Calculations on 2H-SnS2 (space group P-3m1) with r2SCAN+rVV10 yield a work function difference ΔΦ between the two faces of a free-standing layer of 0.00 eV.

With r2SCAN+rVV10, we obtain for Sb2TeSe2 (space group R3m) a work function difference ΔΦ between the two faces of a free-standing layer of 0.55 eV.

Calculations on SbAsS3 (space group P21/c) with r2SCAN+rVV10 yield a work function difference ΔΦ between the two faces of a free-standing layer of 0.00 eV.

Calculations on tungstenite (WS2) (space group P63/mmc) with r2SCAN+D4 yield a work function difference ΔΦ between the two faces of a free-standing layer of 0.00 eV.

Calculations on HfS2 (space group P63/mmc) with r2SCAN+rVV10 yield a work function difference ΔΦ between the two faces of a free-standing layer of 0.00 eV.